Computed values

Within DFT (PBEsol), monoclinic Fe2RhPtB4 (Pm) is found to have an E_f of -0.27 eV atom⁻¹.
trigonal Ta2WNbP4 (P3m1) was studied in SevenNet-l3i5 (machine-learned potential) (remark: without LO-TO splitting), where its highest phonon wavenumber at q = 0 (without LO–TO splitting) equals 436 cm-1.
Within MACE-MPA-0 (machine-learned potential), tetragonal MgCu4O5 (I-4) is found to have a C44 of 36.33 GPa.
A sheet of HfZrSe2Te2 (+1.5% uniaxial strain along a shortest lattice vector) was studied in PET-MAD-S 1.6 (machine-learned potential), where its energy relative to the unstrained structure equals 1.652 meV/atom and its uniaxial stress as force per unit width (positive for tension) equals 0.806 N/m.
Within TPSS, cubic perovskite potassium germanium triiodide is found to have a volume of 40.9 Å^3/atom.
Within DFT (PBEsol), CuPt-ordered In0.5Ga0.5As (R3m) ((0001)-plane biaxial strain: +4.5%) is found to have a volume of 27.2 Å^3/atom.
Within r2SCAN meta-GGA, rhombohedral ordered InP0.4As0.6 (R3m) is found to have a volume of 27.4 Å^3/atom.
rhombohedral Mg3ZnSn2O8 (R-3m) was studied in MACE-MPA-0 (machine-learned potential), where its shear modulus (VRH average) equals 63.72 GPa, its isotropic Young's modulus in the Voigt–Reuss–Hill (VRH) scheme equals 167.4 GPa, its C11 equals 247.5 GPa, its C12 equals 103.2 GPa, its C13 equals 93.78 GPa and its C33 equals 269.9 GPa.